aqueous [Ru(C2H3O2)(OH)3(H2O)2], octahedral, triplet, ligand bound by 1 carboxyl O; ligand, in any protonation state: acetate by B3LYP-D4/C-PCM with no outer waters -> bond length from Ru to the ligand's carboxyl O 2.073 Å, shortest bond length from Ru to hydroxide 1.896 Å, longest bond length from Ru to hydroxide 1.937 Å, shortest bond length from Ru to water 2.114 Å, longest bond length from Ru to water 2.157 Å